DFT results

B1 Hg3 O7 Sb1 (Pna2₁) by DD-r2SCANH with spin-orbit coupling → calculated band gap 2.5 eV